Calculated properties

HSEsol run on SiGe (space group P-3m1), P substituting for Ge (site 2 of 3), 1 in 24 (remark: doubtful) finished: total spin magnetic moment of the cell = 0.500 μB, largest local spin magnetic moment μ_spin = 0.013 μB
DFT (PBE) run on SnGe2O6 (space group C2) finished: theoretical band-gap energy = 2.55 eV
DFT (PBEsol) run on rhombohedral ordered Mg0.5Hg0.5S (space group R3m), Hg-site Tl, in-plane biaxial strain of +1.5%, (0001) orientation (pseudocubic {111}), 1-in-7 substitution finished: a = 4.158 Å, unit-cell parameter c = 19.69 Å, average of the 4 shortest interatomic distances from the doping site = 2.669 Å, volume change per atom = 0.976 %
r2SCAN meta-GGA run on hcp Zn (space group P63/mmc), Cd substituting for Zn, 1 in 36 (remark: doubtful: the k-mesh, or the interpolation on it, may be too coarse) finished: volume change per atom = -2.264 %